Calculated properties

1. beta-Li3N (space group P63/mmc), -1.5% uniaxial strain along [1-100]: PET-MAD-S 1.6+D3(BJ) (machine-learned potential) E(ε) − E(0) 0.938 meV atom⁻¹, σ (uniaxial, tension positive) -2.471 GPa
2. tetragonal GaAlN2 (space group P4/mmm, tetragonal), -1% axial strain in the [001] direction: PET-OMat-S (machine-learned potential) E(ε) − E(0) 0.683 meV atom⁻¹, σ (uniaxial, tension positive) -2.503 GPa
3. H-phase Ti2AlC, (0001)-plane biaxial strain: +0.75%: SevenNet-l3i5 (machine-learned potential) E(ε) − E(0) 1.390 meV atom⁻¹, ⟨σ_∥⟩ (tension positive) 2.110 GPa
4. periclase (MgO), sheared by +1.5% between the [110] and [001] axes: r2SCAN+D4 E(ε) − E(0) 1.021 meV atom⁻¹, shear stress 2.400 GPa